the gas-phase reaction Mo(PhEt)(CO)3 → Mo(PhEt)(CO)2 + CO (PhEt: ethylbenzene) was studied in ωB97M(2)//PBE0-D3(BJ) (remark: this method missed its lab check), where its bond dissociation enthalpy at 298 K equals 217.5 kJ/mol.